{"compound": "underdense amorphous InGaZnO4 of density 4.75 g/cm³", "system": "metal with a share of the trapped electrons at interstitial H (charge -1; with two electrons trapped on metals)", "method": "HSE06 ΔSCF on r2SCAN geometries", "remark": "not checked against measurements; a learned potential made the glass; some sites may ionize in a larger cell; most sites include a lasting rearrangement of the glass; most sites are probably less stable than at charge +1", "1-standard-deviation spread of the Ga 2p XPS chemical shift over the 5 sites at which that atom is gallium [eV]": 0.27}
{"compound": "rutile TiO2 supercell (8 formula units) containing 1 interstitial H plus 1 Al substituting for Ti", "system": "most stable candidate in the search, (101) layer of P1 symmetry locked in plane to the MoO2 lattice, rutile prototype axes", "method": "PBEsol on r2SCAN+rVV10 geometries", "remark": "not checked against measurements; for one orientation of the dopants", "⟨Z*aa⟩ of Al [e]": 3.42, "mean Born effective charge Z*bb of Al [e]": 3.64, "average dynamical effective charge of aluminum in the c direction [e]": 3.95, "⟨Z*aa⟩ of Ti [e]": 5.09, "mean Born effective charge Z*bb of Ti [e]": 5.19, "average dynamical effective charge of titanium in the c direction [e]": 6.80}
{"compound": "alpha-Al2O3", "space_group": "R-3c", "system": "interstitial P, charge +3", "method": "HSE06", "P–O interatomic distance (3 closest O neighbours) [Å]": 1.59, "P–O bond-stretching stiffness for each of the 3 O atoms closest to P [eV/Å²]": 25.8, "shortest P–Al interatomic distance [Å]": 2.22, "k_stretch(P–Al) for the nearest Al [eV/Å²]": 16.3}
{"compound": "bare TiSi2 (C54) (001)", "system": "reaction [C2H3O2]* + Ru(tmm)(CO)3 → [C2H3O2]Ru(tmm)(CO)2* + CO (Ru(tmm)(CO)3 = tricarbonyl(trimethylenemethane)ruthenium) at a full inhibitor layer of acetic acid (bound by AcOH → C2H3O2* + H*; 3.2 per nm²), less one molecule per cell,, A = 1.57 nm² per cell", "method": "r2SCAN+rVV10", "remark": "an unconfirmed saddle; the slab has a lower form", "Ru–O distance of the forming or breaking bond in the activated complex [Å]": 2.78, "Ru–C distance of the forming or breaking bond in the activated complex [Å]": 3.17}
{"compound": "SiH adlayer on the Ni/Si-terminated NiSi(010) surface (b < a < c)", "system": "in-plane cell area 1.16 nm²", "method": "optB88-vdW//rev-vdW-DF2", "remark": "not checked against measurements; a forced packing, past saturation", "E_f per adsorbate at 14.7 nm⁻² (average, referenced to SiH4(g) and H2(g)) [eV]": -0.08}
{"compound": "gaseous Sn(OMe)4", "system": "name: tetramethoxotin", "method": "r2SCAN-D4//ωB97X-D3(BJ)", "remark": "not checked against measurements", "first vertical ionization energy [eV]": 9.07, "adiabatic IP [eV]": 8.96, "adiabatic electron affinity (AEA) [eV]": 1.36, "VDE (anion) [eV]": 2.44}
{"compound": "α-quartz O2Si", "system": "Y substituting for Si, M_tot = 1 μ_B at q = 0, M_tot = 0 μ_B at q = -1", "method": "HISS", "remark": "it has rearranged away from the named sites; this method missed its lab check", "(0/-1) charge transition level above the VBM [eV]": 2.28, "(0/-1) charge transition level below the CBM [eV]": 6.69}
{"compound": "cassiterite (O2Sn)", "system": "As substituting for Sn, defect charge +1, conc. 1E20 cm-3, w/o free-carrier scattering, directional avg.", "method": "r2SCAN + T-matrix and Boltzmann transport", "remark": "this method missed its lab check on dopants that give free carriers; the defect's scattering is probably a little low", "lattice thermal conductivity κL at room temperature for a boundary mean free path of 20 nm [W/(m K)]": 10.7, "lattice thermal conductivity κL at room temperature for a boundary mean free path of 100 nm [W/(m K)]": 20.1, "lattice thermal conductivity κL at room temperature for a boundary mean free path of 1000 nm [W/(m K)]": 31.8}
{"compound": "w-Al0.67Sc0.33N(0001) capacitor (Mo(110) electrodes, shorted, V = 0)", "system": "6 cation planes thick, ordered alloy with zigzag chains of the rarer cation, bcc Mo strained to fit the film, abrupt single-domain model, at the interface that the polarization points away from", "method": "r2SCAN+rVV10", "remark": "not checked against measurements", "interfacial N–Mo contact density (N in the film, Mo in the electrode) [per nm²]": 19.3, "shortest N(film)–Mo(electrode) distance [Å]": 2.07, "average N(film)–Mo(electrode) contact distance [Å]": 2.33, "interfacial Al–Mo contact density (Al in the film, Mo in the electrode) [per nm²]": 13.3, "shortest Al(film)–Mo(electrode) distance [Å]": 2.66, "average Al(film)–Mo(electrode) contact distance [Å]": 2.92}
{"compound": "CH2CHCC* dissociation to CHCHCC* + H* on the IrAl(110) surface exposing both Al and Ir", "method": "harmonic transition-state theory on rev-vdW-DF2", "remark": "this method missed its lab check on barriers", "base-10 logarithm of the forward reaction rate constant in s⁻¹ at 200 °C": 9.8, "base-10 logarithm of the forward reaction rate constant in s⁻¹ at 300 °C": 10.5, "base-10 logarithm of the forward reaction rate constant in s⁻¹ at 400 °C": 11.0, "log10 kb (s⁻¹ per site, unit coverages) at 300 °C": 5.9}
{"compound": "one Cu adatom on unsupported graphene with one missing C atom, under 2% biaxial tension", "method": "HSE06+rVV10 on r2SCAN+rVV10 geometries", "remark": "the same calculation in r2SCAN+rVV10 missed its lab check", "−ΔE_ads at the most stable site, relative to the free atom [eV]": 4.20, "energy at the penetration transition state, referenced to the free atom [eV]": -2.92, "most favorable site energy, adatom on the perfect sheet as reference [eV]": -3.89, "transition-state energy for passing through the sheet, relative to an adatom on the pristine sheet [eV]": -2.62}
{"compound": "AsGa", "system": "Nb substituting for Ga, charge state 0, 2 unpaired spins", "method": "r2SCAN + T-matrix and Boltzmann transport", "remark": "this method missed its lab check; leaves out scattering by the defect's spin or reorientation", "defect density required to reduce the lattice thermal conductivity by 10% at room temperature [cm⁻³]": 2.6e+19, "defect density required to reduce the lattice thermal conductivity by 50% at room temperature [cm⁻³]": 4.1e+20}
{"compound": "the gas-phase dissociative ionization e⁻ + SnCl3(OMe) → SnCl2(OMe) + Cl⁺ + 2 e⁻", "method": "B2GP-PLYP-D3(BJ)//ωB97X-D3(BJ)", "remark": "not checked against measurements", "0 K thermochemical limit for the reaction [eV]": 16.42}
{"compound": "Cr3Si-type Mo3Sn", "method": "r2SCAN + spin-orbit coupling", "remark": "not checked against measurements", "total Fermi surface area, summed over both spins [Å⁻²]": 30.6, "Fermi velocity averaged over the Fermi surface [×10⁵ m/s]": 5.73, "density of states at the Fermi level [states/(eV atom)]": 0.559}
{"compound": "the gas-phase dissociative electron attachment e⁻ + TiCl2(NH2)2 → TiCl(NH2)2 + Cl⁻", "method": "B2GP-PLYP-D3(BJ)//ωB97X-D3(BJ)", "remark": "not checked against measurements", "0 K thermochemical limit for the reaction [eV]": 0.86}
{"compound": "gaseous SnMeCl", "system": "name: chloro(methyl)tin", "method": "ωB97M-V without VV10//ωB97X-D3(BJ)", "remark": "not checked against measurements", "mean electronic polarisability at zero frequency [Å^3]": 10.7}